DFT results

Task: estimate the r²SCAN+D4 result for RhTe (space group P$\bar{3}$m1).
Answer: ΔE$_{f}$ -0.23 eV atom⁻¹

Task: estimate the DFT (r2SCAN) result for EuRhAlH (space group P4/nmm).
Answer: cell volume per atom 16.9 A^3/atom